{"compound": "amorphous InGaZnO4 cooled from the melt at 3 K/ps", "system": "O atom (bonded to 1 In, 1 Ga and 1 Zn; 3.67 Å from the defect) at an O vacancy holding one H (charge -1; as H on metal; the missing O was bonded to 1 In, 1 Ga and 1 Zn; nearest metals In at 1.7 Å, Ga at 1.8 Å, Zn at 2.1 Å, Zn at 2.8 Å and Ga at 3.1 Å)", "method": "LAK on r2SCAN geometries", "remark": "such values missed their lab check; a learned potential made the glass; metals trap two of the electrons, and in HSE06 such forms are almost never as stable as charge +1", "quadrupole coupling C_Q of ¹⁷O [MHz]": 4.30}